DFT results

The (0001) surface of CaCd2Sb2 [P-3m1] (slab: large) was studied in the study of adsorption in HSE06 (starting from r²SCAN's structures), where its ΔE_ads(CO) at the HSE06 level equals -0.08 eV. Within GGA-PBEsol, Hf4CoAg [F-43m] is found to have an E_form of -0.19 eV per atom.